DFT results

Q: What does DFT (PBEsol) give for TiPd5Si in P4/mmm?
A: The resistivity at 300 K of a square wire 8 nm wide is 59.5 μΩ cm.